DFT results

the reaction ZrCp2Cl2* + AlCl3* → ZrCp2Cl* + AlCl4* on Al-terminated D023-ZrAl3(110) was studied in harmonic transition-state theory on optB88-vdW//rev-vdW-DF2 (remark: the same calculation in rev-vdW-DF2 missed its lab check on barriers; a lower minimum lies just before the saddle; only an estimate, as no saddle converged; further bonds break past the saddle), where its common logarithm of the rate constant of the forward reaction in s⁻¹ per site, at 200 °C and unit coverages equals 7.6, its common logarithm of the rate constant of the forward reaction in s⁻¹ per site, at 300 °C and unit coverages equals 8.4 and its common logarithm of the rate constant of the forward reaction in s⁻¹ per site, at 400 °C and unit coverages equals 9.0.
A Tc dopant on an Al site (TcAl) in wurtzite AlN in P6₃mc (N↑ − N↓ equivalent to 5 μB at q = -1 and 4 μB at q = -2) was studied in r2SCAN (remark: such barriers missed their lab check, and real ones can be far lower), where its classical activation energy for electron capture at charge -1, from the CC diagram equals 0.06 eV and its Marcus barrier for conduction-band electron capture by the -1 charge state equals 0.06 eV.